{"formula": "AgTe", "sg": "Pmmn, no. 59", "xc": "r2SCAN+D4", "density [g/cm³]": 7.57, "states at Fermi level [per eV per atom]": 0.388, "experiment": "AgTe (empressite, Pnma): density 7.61 g/cm³"}
{"formula": "CsBeSbSiTe2", "sg": "P222_1, no. 17", "xc": "HSE06+D3", "density [g/cm³]": 5.09, "energy above competing phases [meV/atom]": 328}
{"formula": "AgGa(CO3)2", "sg": "R-3, no. 148", "xc": "r2SCAN+rVV10", "density [g/cm³]": 4.72, "energy above competing phases [meV/atom]": -25, "cohesive energy [eV/atom]": 5.32}
{"formula": "TlYTeSe", "sg": "R3m, no. 160", "xc": "r²SCAN", "density [g/cm³]": 6.49, "energy above competing phases [meV/atom]": 11, "cohesive energy [eV/atom]": 4.18}
{"formula": "Ni2SnTe3", "sg": "P2_1, no. 4", "xc": "r²SCAN", "density [g/cm³]": 8.01, "energy above competing phases [meV/atom]": 76, "cohesive energy [eV/atom]": 3.40, "states at Fermi level [per eV per atom]": 0.53}
{"formula": "YIr2", "sg": "P63/mmc", "xc": "r²SCAN", "density [g/cm³]": 14.72, "cohesive energy [eV/atom]": 6.98, "states at Fermi level [per eV per atom]": 0.227}
{"formula": "AgHg2CdInTeS4", "sg": "C2221", "xc": "r2SCAN+rVV10", "density [g/cm³]": 6.20, "cohesive energy [eV/atom]": 2.77}
{"formula": "BiMgTeI3", "sg": "P3m1, no. 156", "xc": "r2SCAN+rVV10", "density [g/cm³]": 5.60, "energy above competing phases [meV/atom]": 11, "cohesive energy [eV/atom]": 2.68}
{"formula": "Sc5Te4Se4", "sg": "R3m, no. 160", "xc": "r2SCAN+rVV10", "density [g/cm³]": 5.01, "energy above competing phases [meV/atom]": 73, "cohesive energy [eV/atom]": 4.81, "states at Fermi level [per eV per atom]": 0.23}
{"formula": "InNbMoO7", "sg": "P2_1/m, no. 11", "xc": "r2SCAN+rVV10", "density [g/cm³]": 5.25, "cohesive energy [eV/atom]": 5.82}
{"formula": "GaB26As27", "sg": "F-43m, no. 216", "xc": "r²SCAN", "density [g/cm³]": 5.22, "energy above competing phases [meV/atom]": 50, "cohesive energy [eV/atom]": 4.55}
{"formula": "SrCa2N2", "sg": "Pbcn, no. 60", "xc": "r2SCAN+U", "density [g/cm³]": 3.51, "energy above competing phases [meV/atom]": 60}
{"formula": "CdGeN2", "sg": "Pna2_1, no. 33", "xc": "r2SCAN+rVV10", "density [g/cm³]": 6.78, "energy above competing phases [meV/atom]": -29, "cohesive energy [eV/atom]": 3.89}
{"formula": "K3BiSe3", "sg": "P213", "xc": "r2SCAN+rVV10", "density [g/cm³]": 4.12, "energy above competing phases [meV/atom]": -43, "cohesive energy [eV/atom]": 3.04}
{"formula": "NaSr2SbTe", "sg": "P4/nmm", "xc": "r2SCAN+rVV10", "density [g/cm³]": 4.37, "energy above competing phases [meV/atom]": 39, "cohesive energy [eV/atom]": 3.46}
{"formula": "AgAu2Al3O6", "sg": "Cmcm", "xc": "r²SCAN", "density [g/cm³]": 8.47, "energy above competing phases [meV/atom]": 0, "cohesive energy [eV/atom]": 5.26}